PET-OMat-S (machine-learned potential) gives the (100) facet of WP (I4_1md, No. 109) (9.6 Å thick) a surface energy of 2.15 J m-2.

PBEsol gives the (10-10) facet of Al5GaAs6 (P31m, No. 157) (18.2 Å thick) (remark: doubtful: it includes the strain energy of another functional's geometry) a surface energy of 0.74 J m-2.

PBEsol predicts that the (110) facet of CeHfN2 (P4/mmm, No. 123) (9.5 Å thick) has a surface energy of 0.98 J m-2.

MACE-MPA-0 (machine-learned potential) predicts that the (010) facet of SbPO4 (P2_1/m, No. 11) (10.9 Å thick) (remark: doubtful) has a surface energy of 0.15 J m-2.

RPBE predicts that the (11-20) facet of Cd2NF (R-3m, No. 166) (6.9 Å thick) (remark: doubtful: it includes the strain energy of another functional's geometry) has a surface energy of 0.88 J m-2.

LDA predicts that the (11-20) facet of Al5PAs3Sb (R3m, No. 160) (8.2 Å thick) (remark: doubtful: it includes the strain energy of another functional's geometry) has a surface energy of 0.80 J m-2.

LDA gives the (100) facet of Li3SbO4 (I4/mmm, No. 139) (6.2 Å thick) (remark: doubtful: it includes the strain energy of another functional's geometry) a surface energy of 0.93 J m-2.

PBEsol gives the (100) facet of Th2CoN3 (Immm, No. 71) (5.3 Å thick) a surface energy of 2.45 J m-2.

LDA gives the (0001) facet of tistarite (Ti2O3) (4.7 Å thick) (remark: doubtful: it includes the strain energy of another functional's geometry) a surface energy of 1.52 J m-2.

SevenNet-0 (machine-learned potential) predicts that the (110) facet of Nb5CN4 (I4/m, No. 87) (14.8 Å thick) has a surface energy of 1.06 J m-2.

LDA gives the (010) surface of CdZnO2 (Cm) (8.5 Å film) (remark: doubtful: it includes the strain energy of another functional's geometry) a surface energy of 1.17 J m-2.

r²SCAN gives the (100) surface of WIrO4 (Cmmm) (6.5 Å film) (remark: doubtful: it includes the strain energy of another functional's geometry) a surface energy of 1.68 J m-2.